First-principles data

Crystal  Symmetry  System  experiment  Functional  Result
SnAlCuS4  P4122, tetragonal  -  SnAlCuS4 (α, cubic): density 4.08 g/cm³ (direct density measurement)  r2SCAN meta-GGA  mass density 4.23 g/cm^3; energy relative to competing phases -8 meV/atom; cohesive energy of the solid 3.98 eV per atom
AgCd2AlTe4  I-42m  neutral Cd vacancy  -  r2SCAN+rVV10  change in net spin moment caused by a single vacancy 0.00 Bohr magnetons